{"compound": "AuGa", "system": "(001) film, about 13 Å thick, with Zn for the outermost Ga", "method": "RPBE", "E_vac − EF [eV]": 4.03}
{"compound": "(101) Th2Al surface", "space_group": "I4/mcm", "system": "t_film = 6.7 Å", "method": "PBEsol", "γ_surf [J/m^2]": 1.41}
{"compound": "cotunnite-type CaH2", "space_group": "Pnma", "system": "Sc substituting for Ca, 1 in 8", "method": "PBE", "remark": "doubtful", "total spin magnetic moment of the cell [Bohr magnetons]": 0.249, "maximum spin magnetic moment on a single atom [Bohr magnetons]": 0.061}
{"compound": "γ-Nb4N3", "space_group": "I4/mmm", "system": "(100) surface, 6.5 Å film", "method": "PBEsol", "γ_surf [J/m^2]": 1.94}